## Ag3CuCo2Sn2 in R-3m, zinc dopant on a copper site (Zn_Cu), 1 in every 4 substituted
DFT (PBEsol) results
density of states within about 0.4 eV of the Fermi energy: 0.641 states/eV per atom

## NdPdPb2 in Cmcm
hybrid DFT (HSE06) results
density of states within about 0.4 eV of the Fermi energy: 0.495 states/eV per atom
spin polarization around the Fermi energy: 28.71 %
maximum atom-resolved spin moment: 3.130 μB

## Mo2C in P-31m, copper dopant on a molybdenum site (Cu_Mo), 1 in every 18 substituted
DFT (r2SCAN) results
density of states within about 0.4 eV of the Fermi energy: 0.549 states/eV per atom

## Y5ZrSb6 in C2/m, neutral Y interstitial, 36-atom cell
DFT (PBEsol) results
density of states within about 0.4 eV of the Fermi energy: 0.421 states/eV per atom

## MgCuO2 in Cmme, neutral Mg vacancy, 32-atom cell
DFT (PBEsol) results
density of states within about 0.4 eV of the Fermi energy: 0.249 states/eV per atom

## CaMg6Y in P4/mmm
hybrid DFT (HSE06) results
density of states within about 0.4 eV of the Fermi energy: 0.561 states/eV per atom

## AgCu4In in F-43m, neutral indium antisite on the copper site (In_Cu), periodic cell with 24 atoms
DFT-LDA results
density of states within about 0.4 eV of the Fermi energy: 0.342 states/eV per atom

## MgRh6SiAs3 in P-6m2, neutral arsenic vacancy (V_As), periodic cell with 33 atoms
r2SCAN+SOC results
density of states within about 0.4 eV of the Fermi energy: 0.464 states/eV per atom